With r2SCAN, we obtain for SrZn2Si2 (strontium zinc silicide) (P21/m) a shortest Zn–Si distance of 2.46 angstrom and a shortest Sr–Zn distance of 3.21 angstrom.
Calculations on the Zr-Zn compound Zr4Zn3 (P6/mmm) with r2SCAN yield an unscreened plasma frequency of 3.58 eV, a root-mean-square Fermi velocity of 3.22 ×10⁵ m/s, a ρ·λ of 13.2 ×10⁻¹⁶ Ω m², a plasma frequency along the direction where it is lowest of 3.09 eV, a max. plasma freq. of 3.80 eV and a product of bulk resistivity and mean free path (ρ0λ) along the optimal axis of 12.1 ×10⁻¹⁶ Ω m².
With r2SCAN, we obtain for Ba2HfTaO6 (barium hafnium tantalum oxide) (Fm-3m) a volume of 14.1 Å3/atom.
Calculations on Rb3TeF8 (I-42m) with r2SCAN yield an average net Bader charge per Rb atom of 0.92 e, an average net Bader charge per Te atom of 3.15 e and an average net Bader charge per F atom of -0.74 e.
With HSE06, we obtain for CsHgAl2Cl8 (cesium mercury aluminum chloride) (R-3) a calculated E_gap of 1.17 eV.
Calculations on Au2RuCl6 (gold ruthenium chloride) (C2/c) with r2SCAN+rVV10 yield a magnetic moment at the Ru site of 1.09 Bohr magnetons.
With r2SCAN+U+rVV10 shifted to the HSE06 gap, we obtain for RbLiFe2Cl6 (rubidium lithium iron chloride) (P1) a threshold energy for direct absorption of 1 per micrometer of 3.96 eV, a calculated absorption onset relative to the band gap of 0.30 eV, a threshold energy for direct absorption of 10 per micrometer of 5.19 eV, a direct optical absorption coefficient α at λ = 589 nm of 0.00 per μm and an ideal solar cell efficiency for a 0.5 μm thick absorber with direct absorption only of 0.2 %.
Calculations on HgInAlTe4 (mercury indium aluminum telluride) (I-4) with r2SCAN+rVV10 yield an electric field gradient Vzz at In of 1.75 ×10²¹ V/m², an EFG asymmetry parameter η at the In site of 0.00, a magnitude of the In quadrupole coupling constant of 32.8 MHz, a position of the highest-frequency peak in the indium NQR spectrum of 5.46 MHz, an electric field gradient Vzz at Al of -0.35 ×10²¹ V/m² and an EFG asymmetry parameter η at the Al site of 0.00.